We ran r2SCAN-L on Ru substituting for Fe in TiFePt2 [P4/mmm] (1 in 8) (remark: doubtful: it includes the strain energy of another functional's geometry) and found that its ΔE_sub is -0.12 eV.
We ran hybrid DFT (HSE06) on a neutral germanium vacancy (V_Ge) (next to 3 Ir) in Ge2IrMg4Pd [P-6m2] (cell size N_atoms = 32) and found that its DOS within ~0.4 eV of E_F is 0.256 states/eV per atom.